We ran r²SCAN on trigonal BaMg5P4 in P-3m1, trigonal (+0.75% [1-100] uniaxial strain) and found that its elastic strain energy is 0.272 meV atom⁻¹ and its σ (uniaxial, tension positive) is 0.522 GPa.
When 3R-CuO2Y ((11-20)-plane biaxial strain: +2%, cell clamped out of plane) is calculated with WC, the elastic strain energy is 12.16 meV atom⁻¹ and the average in-plane normal stress (+ tensile, − compressive) is 6.180 GPa.
When YScO4 in Cm (+2% biaxial strain in the (010) plane, other dimensions held) is calculated with MACE-MPA-0 (machine-learned potential), the elastic strain energy is 10.37 meV atom⁻¹ and the average in-plane normal stress (+ tensile, − compressive) is 6.629 GPa.
When monoclinic Ag2CdGeSeTe3 in Cm, monoclinic (+2% [100] uniaxial strain, lateral dimensions fixed) is calculated with GGA-PBEsol, the elastic strain energy is 2.497 meV atom⁻¹ and the σ (uniaxial, tension positive) is 1.329 GPa.